Calculated properties

Within GGA-PBE, Ge$_{3}$Si$_{3}$N$_{8}$ in Pm (+1.5% uniaxial strain parallel to [100]) is found to have a conduction-band effective mass of 0.37 m_0.

Within GGA-PBE, HfW2Mo3N6 in P-3m1 (at 2 GPa) is found to have a near-Fermi-level density of states (DOS, window half-width ≈ 0.4 eV) of 0.389 states/eV per atom.